Computed values

compound  case  functional  remark  quadrupole interaction constant C_Q of the ⁷¹Ga nucleus [MHz]
melt-quenched amorphous InGaZnO$_4$ (quench rate 3 K/ps)  Ga atom (bonded to 4 O at 1.79 to 1.88 Å), defect-free, quenched sample 7  LAK on r2SCAN geometries  such values missed their lab check; a learned potential made the glass  -17.7